Calculations on vacancy-ordered double perovskite Rb2SnBr6 (space group Fm-3m) (+0.5% biaxial strain in the (110) plane) with DFT (PBE) yield a density of 3.814 g/cm³, a mean distance to the nearest neighbour of 2.924 Å, a shortest distance from Br to its first shell of neighbours of 2.651 Å, a longest distance from Br to its first shell of neighbours of 2.653 Å and a strain normal to the (110) plane of -0.346 %.
Calculations on LaYGa<sub>2</sub>O<sub>6</sub> (space group I-42m) with DFT (PBEsol) yield a density of 6.836 g/cm³, a mean distance to the nearest neighbour of 2.043 Å, a lattice constant a of 5.389 Å, a lattice constant c of 7.749 Å and a mean distance from the Ga site to its 6 nearest neighbours of 1.961 Å.